{"compound": "Hf4ZrSe10", "space_group": "C2/m", "system": "neutral Hf vacancy (site 2 of 2), 45-atom cell", "method": "LDA", "remark": "doubtful: the moment doesn't fit the electron count, so bands are partly filled on this k-mesh", "total spin moment ms of the cell [μ_B]": 0.617, "highest spin moment of any atom [μ_B]": 0.118}
{"compound": "ordered ZnS0.75Te0.25", "space_group": "Amm2, no. 38", "system": "bismuth atom occupying a tellurium lattice site (Bi_Te), 1 in 4", "method": "r2SCAN+D3(BJ)", "total spin moment ms of the cell [μ_B]": 0.930, "highest spin moment of any atom [μ_B]": 0.197}
{"compound": "Cd2SnSe4", "space_group": "I-4, no. 82", "system": "vanadium atom occupying a tin lattice site, 1 in 5", "method": "PBEsol", "total spin moment ms of the cell [μ_B]": 0.979, "highest spin moment of any atom [μ_B]": 0.863}
{"compound": "Cs2RbOCl", "space_group": "Cmcm", "system": "P substituting for O, 1 in 6", "method": "TASK", "total spin moment ms of the cell [μ_B]": 0.992, "highest spin moment of any atom [μ_B]": 0.361}